## Ga2In3AsSb4 (space group R3m, #160), (11-20) slab, d_slab = 9.0 Å
revPBE+D3(BJ) results
conduction band minimum below the vacuum level: 3.56 eV

## vulcanite (copper(II) telluride), nanosheet, 3-layer-thick film
PW91 results
theoretical energy band gap: 0.00 eV

## KCs5Cl6 (space group C2/m, #12)
LDA results
longitudinal wave speed cL in a polycrystal: 3.252 km/s
speed of sound (shear waves, polycrystal): 1.843 km/s
elastic Debye temperature θD: 195.4 K

## Sn2CGe (space group P63mc)
r2SCAN results
theoretical energy band gap: 0.00 eV

## VNbC (space group P3m1, #156)
PBEsol results
remark: doubtful: the average over energy may be far from the value at the Fermi level itself, and can even change the other way
average DOS within approximately ±0.4 eV of the Fermi level: 0.626 states/eV per atom

## skippenite (Bi2Se2Te) (space group R-3m, #166)
r2SCAN+rVV10 results
remark: doubtful: it includes the strain energy of another functional's geometry
formation energy from the elements: -0.35 eV atom⁻¹
measured: formation enthalpy = -128 kJ/mol

## cubic strontium difluoride (space group Fm-3m, #225), (111) slab, d_slab = 13.3 Å
PBEsol results
conduction band minimum below the vacuum level: 1.25 eV

## 4H-GeC (space group P63mc), neutral Ge vacancy (site 1 of 2), under -2% of biaxial strain in the (0001) plane, 32-atom cell
PBEsol results
remark: doubtful
net magnetic moment of the simulation cell (spin only): 0.438 μ_B
highest spin magnetic moment among all atomic sites: 0.125 μ_B